We ran r²SCAN on Al₃BC in P3m1 and found that its shear modulus G is 41 GPa and its modulus of elasticity is 108 GPa.